Calculated properties

We ran DFT-LDA on a 2D slab of CdSiSeTe2 (R3m, no. 160) (layer count 2) and found that its density of states within about 0.2 eV of the Fermi level is 0.360 states/eV per atom.

When the (100) surface of Ti3CN2 (C2/m) (9.0 Å film) is calculated with GGA-PBEsol, the density of states within about 0.2 eV of the Fermi level is 0.410 states/eV per atom.

When LaGa2 (Imma, no. 74) is calculated with vdW-DF-C09, the density of states within about 0.2 eV of the Fermi level is 0.607 states/eV per atom.

We ran r2SCAN+rVV10 on MoRuAl4 (Cmmm) and found that its density of states within about 0.2 eV of the Fermi level is 0.882 states/eV per atom.

When a sheet of VSn2S6 (C2/m) (1 layer) is calculated with PBE+D3(BJ), the density of states within about 0.2 eV of the Fermi level is 0.360 states/eV per atom, the spin polarisation near the Fermi level is 96.57 % and the largest spin moment on one atom is 1.004 μB.

When the (111) molybdenum surface (Im-3m, no. 229) (film thickness 6.3 Å) is calculated with revPBE, the density of states within about 0.2 eV of the Fermi level is 1.056 states/eV per atom.

We ran r2SCAN+D3(BJ) on the (10-10) surface of silver subfluoride (Ag2F) (P-3m1) (10.2 Å film) and found that its density of states within about 0.2 eV of the Fermi level is 0.088 states/eV per atom.

When the (010) HfTiNbN3 surface (Imm2, no. 44) (film thickness 8.7 Å) is calculated with GGA-PBEsol, the density of states within about 0.2 eV of the Fermi level is 0.437 states/eV per atom.